First-principles data

We ran r2SCAN on BaCaTc2O6 (space group P-62c) and found that its calculated band gap is 1.6 eV.